DFT results

orthorhombic WZrSi2 [No. 26] by GGA-PBEsol (remark: doubtful: it relaxed to a cell whose proportions differ from the given one's by over 8%) => electronic density of states near the Fermi level (within about 0.2 eV) 0.664 states/eV per atom
bcc indium, (110) surface, t_film = 13.2 Å by DFT-LDA => electronic density of states near the Fermi level (within about 0.2 eV) 0.573 states/eV per atom
trigonal TaWN2 [No. 156] by GGA-PBE => electronic density of states near the Fermi level (within about 0.2 eV) 0.742 states/eV per atom, Fermi velocity averaged over the Fermi surface 2.776 10⁵ m/s
tetragonal TiV4Si3 [No. 140], (101) surface, t_film = 4.2 Å by r²SCAN => electronic density of states near the Fermi level (within about 0.2 eV) 0.854 states/eV per atom
SrCuNiAs2 [I-4m2], (100) surface, 4.1 Å film by DFT-LDA (remark: doubtful) => electronic density of states near the Fermi level (within about 0.2 eV) 0.338 states/eV per atom
molybdenum digermanide (MoGe2), (001) slab, thickness ≈ 8 Å, As substituted for the outermost Ge by GGA-PBE (remark: doubtful) => electronic density of states near the Fermi level (within about 0.2 eV) 0.703 states/eV per atom
orthorhombic ordered Hf0.4Zr0.6N [No. 71] by GGA-PBE => electronic density of states near the Fermi level (within about 0.2 eV) 0.289 states/eV per atom
trigonal CoNi2Si6 [No. 164], (11-20) surface, t_film = 5.7 Å by GGA-PBEsol => electronic density of states near the Fermi level (within about 0.2 eV) 0.529 states/eV per atom
tetragonal RuNi2Si6 [No. 139], (100) surface, t_film = 5.8 Å by GGA-PBEsol => electronic density of states near the Fermi level (within about 0.2 eV) 0.454 states/eV per atom
CsCl-type CoFe by DFT-LDA => electronic density of states near the Fermi level (within about 0.2 eV) 0.858 states/eV per atom, Fermi velocity averaged over the Fermi surface 3.360 10⁵ m/s, spin polarization near the Fermi level -60.04 %, highest spin moment of any atom 2.711 μB; vs experiment: ordered moment = 2.9 μB (for Fe, ordered alloy, neutron diffraction and magnetometer)
CaMnSi [P4/nmm], (100) surface, 9.8 Å film by RPBE => electronic density of states near the Fermi level (within about 0.2 eV) 0.780 states/eV per atom, spin polarization near the Fermi level -17.73 %, highest spin moment of any atom 2.672 μB
rhombohedral Ti3N2 [No. 167], (0001) surface, t_film = 7.2 Å by GGA-PBEsol => electronic density of states near the Fermi level (within about 0.2 eV) 0.881 states/eV per atom
tetragonal AuCuBi [No. 129] by DFT-LDA => electronic density of states near the Fermi level (within about 0.2 eV) 0.376 states/eV per atom
B2 HfCo, (110) surface, t_film = 13.2 Å by GGA-PBEsol (remark: not the ground state) => electronic density of states near the Fermi level (within about 0.2 eV) 0.786 states/eV per atom, spin polarization near the Fermi level 3.31 %, highest spin moment of any atom 0.698 μB
Li3Al2 [R-3m], (0001) surface, 14.0 Å film by GGA-PBEsol => electronic density of states near the Fermi level (within about 0.2 eV) 0.436 states/eV per atom
tetragonal Hf3Ge2 [No. 127], (100) surface, t_film = 3.5 Å by rev-vdW-DF2 => electronic density of states near the Fermi level (within about 0.2 eV) 1.382 states/eV per atom
nisbite (nickel diantimonide), (010) surface, t_film = 15.9 Å by r²SCAN => electronic density of states near the Fermi level (within about 0.2 eV) 0.461 states/eV per atom
orthorhombic CrFeB2 [No. 26], (010) surface, t_film = 4.1 Å by GGA-PBEsol (remark: doubtful) => electronic density of states near the Fermi level (within about 0.2 eV) 0.751 states/eV per atom, spin polarization near the Fermi level 29.03 %, highest spin moment of any atom 1.966 μB
LiSc2Pt [Fm-3m], (110) surface, 4.6 Å film by r²SCAN => electronic density of states near the Fermi level (within about 0.2 eV) 1.284 states/eV per atom
Ti2BC, (100) slab, ≈9-Å-thick layer with the outermost Ti substituted by Zr, indices in the ordered crystal's lattice basis by GGA-PBEsol => electronic density of states near the Fermi level (within about 0.2 eV) 0.379 states/eV per atom
NbAs2 [C2/m], (100) surface, 4.0 Å film by DFT-LDA => electronic density of states near the Fermi level (within about 0.2 eV) 0.729 states/eV per atom
hexagonal PbGe2C [No. 187], (11-20) surface, t_film = 5.9 Å by DFT-LDA => electronic density of states near the Fermi level (within about 0.2 eV) 0.367 states/eV per atom
TaSSe [P63mc] by DFT-LDA => electronic density of states near the Fermi level (within about 0.2 eV) 0.810 states/eV per atom
monoclinic GaAl6 [No. 12] by GGA-PBEsol => electronic density of states near the Fermi level (within about 0.2 eV) 0.393 states/eV per atom